DFT results

DFT-PBEsol predicts that the orthorhombic Cd$_{3}$SSe$_{2}$ (001) surface (Immm, No. 71) (film thickness 5.9 Å) (remark: doubtful) has a vacuum work function of 4.99 eV.

DFT-PBEsol predicts that the monoclinic Li$_{2}$Au$_{5}$ (110) surface (C2/m, No. 12) (film thickness 8.0 Å) has a vacuum work function of 4.53 eV.

DFT-PBEsol predicts that the rhombohedral CoNiSi$_{4}$ (11-20) surface (R-3m, No. 166) (film thickness 7.5 Å) has a vacuum work function of 5.04 eV.

MS2 predicts that the orthorhombic PtPdGeSi (010) surface (Pmc2$_{1}$, No. 26) (film thickness 6.1 Å) has a vacuum work function of 4.33 eV.

DFT-PBEsol gives the orthorhombic ordered PtGe$_{0.5}$Si$_{0.5}$ (100) surface (Pmma, No. 51) (film thickness 9.8 Å) (remark: doubtful) a vacuum work function of 4.90 eV.

PBE+D3(BJ) predicts that a two-dimensional (2D) nanosheet of monoclinic WAsBr (Pm, No. 6) (1-layer-thick film) has a vacuum work function of 4.35 eV.

DFT (LDA) predicts that a sheet of C has a vacuum work function of 4.44 eV.

vdW-DF-C09 gives a two-dimensional (2D) nanosheet of monoclinic AlVSe$_{2}$Te$_{2}$ (Pm, No. 6) (1-layer-thick film) (remark: doubtful) a vacuum work function of 5.23 eV.

PBE+D3(BJ) gives a two-dimensional (2D) nanosheet of trigonal Nb$_{3}$Cl$_{8}$ (P-3m1, No. 164) (layer count 3) a vacuum work function of 4.58 eV.

DFT-PBE predicts that the hexagonal FeCo (11-20) surface (P-6m2, No. 187) (film thickness 7.3 Å) (remark: doubtful) has a vacuum work function of 4.35 eV.

DFT-PBE gives the C54 TiSi$_{2}$ (001) surface (film thickness 8.5 Å) a vacuum work function of 3.71 eV. As measured, TiSi2 (Fddd) has a work function of 4.1 eV.

DFT-PBE gives the (0001) surface of hcp Pb (P63/mmc) (14.6 Å film) a vacuum work function of 3.63 eV. In the lab, Pb (phase not stated) shows a work function of 4.25 eV (polycrystal or average over low-index faces).